Calculated properties

With DFT-HSE06, we obtain for Al<sub>3</sub>GaP<sub>2</sub>As<sub>2</sub> (I4/mmm) (remark: doubtful: it includes the strain energy of another functional's geometry) an alloy formation enthalpy from the P4/mmm parent compounds Al<sub>2</sub>PAs and Ga<sub>2</sub>PAs of 8.390 meV/atom.
Calculations on Ba<sub>4</sub>Cu<sub>3</sub> (C2/m) with DFT-HSE06 yield a calculated band gap E<sub>g</sub> of 0.00 eV.
Calculations on CuGa2Te4 (P-42m) with MACE-MPA-0 (machine-learned potential) yield a mean atomic volume of 30.4 Å3/atom.
Calculations on a neutral vacant scandium site (VSc) (site 1 of 3) in Sc<sub>3</sub>InGa<sub>2</sub>N<sub>6</sub> (Amm2) (24-atom cell) with OFR2 yield a calculated widest band gap in the vicinity of the Fermi level of 1.644 eV and a calculated energy of the lowest unoccupied state relative to the highest occupied state of 0.000 eV.
Calculations on Cd substituting for In in wurtzite InSb (P63mc) (12.5% Cd) with DFT-r2SCAN yield a unit cell dimension a of 4.605 Å, a lattice parameter c of 7.611 Å, a mean dopant-site bond length (CN = 4) of 2.803 Å and a change in cell volume per atom of -0.627 %.
Calculations on a (11-20) slab of HfZr<sub>2</sub>TiN<sub>4</sub> (P-6m2) (7.7 Å film) with HISS yield a calculated band gap E<sub>g</sub> of 0.00 eV.
Calculations on ScZrCoZn (F-43m) with DFT-HSE06 yield a mean density of states in a window of roughly ±0.4 eV centred on E<sub>F</sub> of 0.445 states/eV per atom, an isotropic shear modulus μ (Hill approximation) of 56.62 GPa, a Hill-averaged Young's modulus of 147.0 GPa, an elastic stiffness c11 of 194.8 GPa, an elastic stiffness c12 of 84.96 GPa and an elastic stiffness c44 of 57.76 GPa.
Calculations on the (100) surface of Pd2AuAg2In2 (C2/m) (4.6 Å film) with DFT-r2SCAN (remark: doubtful) yield a work function φ of 4.23 eV.
With DFT-PBEsol, we obtain for Zn<sub>2</sub>TeSe (Pmc2<sub>1</sub>) an orientationally averaged effective hole mass (harmonic average) of 0.232 m_e, an isotropic shear modulus μ (Hill approximation) of 25.40 GPa, a Hill-averaged Young's modulus of 66.30 GPa, a frequency of the highest optical mode at Γ in the computed cell of 215.1 cm^-1, a ν (Hill average) of 0.305 and a longitudinal sound speed in the polycrystalline material of 4.029 km/s.
With DFT-HSE06, we obtain for a neutral vacant potassium site (VK) in K<sub>2</sub>LiAs (Cmcm) (32-atom cell, from the pure elements) (remark: doubtful: it includes the strain energy of another functional's geometry) a formation enthalpy of 1.57 eV.
Calculations on a (11-20) slab of Li<sub>4</sub>SrBi<sub>2</sub> (R-3m) (4.8 Å film) with HSE12+SOC yield an electron affinity of 2.47 eV.
With DFT-PBEsol, we obtain for the (101) surface of FePt5Zn4 (P4/mmm) (11.1 Å film) a surface energy per unit area of 2.09 J/m².
Calculations on a neutral vacant arsenic site (VAs) (next to 2 Ga and 2 In) in In<sub>3</sub>Ga<sub>3</sub>P<sub>4</sub>As<sub>2</sub> (Pmm2) (24-atom cell) with DFT-r2SCAN (remark: doubtful) yield a total spin moment per cell of 0.500 μB and a highest spin moment of any atom of 0.054 μB.
Calculations on MoVSe<sub>4</sub> (Pmma) with rVV10 yield a mean density of states in a window of roughly ±0.4 eV centred on E<sub>F</sub> of 0.567 states/eV per atom, a spin polarisation near the Fermi level of -12.37 % and a highest spin moment of any atom of 0.511 μB.
Calculations on Cd<sub>6</sub>SSe<sub>5</sub> (P31m) with DFT-r2SCAN yield a calculated band gap E<sub>g</sub> of 1.15 eV.
With WC, we obtain for a (100) slab of MgCu<sub>5</sub> (C2/m) (15.5 Å film) a mean density of states in a window of roughly ±0.2 eV centred on E<sub>F</sub> of 0.291 states/eV per atom.